Computed values

According to r2SCAN+rVV10, the reaction GeH4(g) → GeH3* + H* (dissociative adsorption; GeH3 goes to the Ga atom and H to the Si atom) at the two atoms of one dimer (bare Si and bare Ga) on clean (001) surface of silicon with 2×1 periodicity (lateral cell area of 2.36 nm²) has a transition-state interatomic distance of the Ge–Ga bond made in the reaction of 3.23 angstrom, a transition-state interatomic distance of the H–Si bond made in the reaction of 1.69 angstrom, a R(Ge-H) in the transition-state geometry, bond broken of 1.85 angstrom and a lower bound on the size of the imaginary frequency along the reaction coordinate at the TS of 693 cm-1.